{"compound": "monoclinic ZrO2", "system": "+1.6% biaxial strain parallel to (010), zero out-of-plane strain", "method": "MACE-MPA-0 (machine-learned potential)", "E(ε) − E(0) [meV/atom]": 7.750, "average in-plane normal stress (+ tensile, − compressive) [GPa]": 6.143}
{"compound": "PbZrBa2O6", "space_group": "#123", "system": "ε_[001] = +3%, uniaxial", "method": "DFT (PBEsol)", "average lateral strain [%]": -0.604}
{"compound": "PbGaCr6", "space_group": "#200", "method": "revPBE", "theoretical band-gap energy [eV]": 0.00}
{"compound": "SnSi11", "space_group": "#21", "method": "PET-OMat-S (machine-learned potential)", "remark": "without LO-TO splitting", "ω_max(Γ) [cm^-1]": 348}
{"compound": "Al4Se3S", "space_group": "#156", "method": "PBE+D3(BJ)", "lowest optical phonon frequency at Γ (imaginary shown as negative) [cm^-1]": 22.91, "average high-frequency dielectric constant": 6.605}
{"compound": "TiHfO4", "space_group": "#115", "method": "GW (G₀W₀@PBE)", "theoretical Eg^dir [eV]": 4.058}
{"compound": "FeCo", "space_group": "#164", "system": "-0.5% (10-10) biaxial strain", "method": "DFT (PBEsol)", "remark": "doubtful", "electronic DOS in a window of about ±0.4 eV centered on the Fermi energy [states/eV per atom]": 1.333, "maximum spin magnetic moment on a single atom [Bohr magnetons]": 1.398, "E(ε) − E(0) [meV/atom]": 0.909, "average in-plane normal stress (+ tensile, − compressive) [GPa]": -2.351, "expt.": "unstrained FeCo (ordered CsCl type, Pm-3m): ordered moment 3.05 μB (for Fe, approximate)"}
{"compound": "TaWSe2Te2", "system": "two-dimensional structure", "method": "DFT (PBEsol)", "remark": "doubtful", "workfunction [eV]": 4.71}
{"compound": "TaInO4", "space_group": "#36", "system": "in the unit cell of TlTaO4", "method": "DFT (PBE)", "remark": "doubtful", "directionally averaged hole effective mass (harmonic mean) [m_e]": 2.286}
{"compound": "SiGe5N8", "space_group": "#6", "system": "-3% biaxial strain parallel to (010), zero out-of-plane strain", "method": "HSE06@PBE", "theoretical band-gap energy [eV]": 4.61}
{"compound": "W2Sr3O9", "space_group": "#167", "method": "DFT-LDA", "conduction-band effective mass [m_e]": 3.11}
{"compound": "In6NP2As3", "space_group": "#156", "method": "PET-OMat-S (machine-learned potential)", "mean atomic volume [Å^3/atom]": 26.2}
{"compound": "Ti2SrBaO6", "space_group": "#123", "method": "DFT-LDA", "remark": "doubtful: the cells may differ in a second way, such as a distortion that only some of them made, so their differences needn't come from the stated change", "theoretical band-gap energy [eV]": 1.68, "expt.": "Ba0.5Sr0.5TiO3 (alloy, Pm-3m): optical gap 3.05 eV (film, spin-coated at 5500 rpm on Si, annealed at 850 C, Tauc plot from reflectance)"}
{"compound": "Hf2S3Se", "space_group": "#156", "method": "HSE06@PBE", "theoretical band-gap energy [eV]": 1.30}
{"compound": "Cu3NbSe3S", "space_group": "R3m", "method": "PET-OMat-S (machine-learned potential)", "lowest optical phonon frequency at Γ (imaginary shown as negative) [cm^-1]": 74.65}
{"compound": "BaLaBiCl8", "space_group": "C2", "system": "+1% uniaxial strain along [010]", "method": "PET-OMat-S+D3(BJ) (machine-learned potential)", "mean atomic volume [Å^3/atom]": 26.2}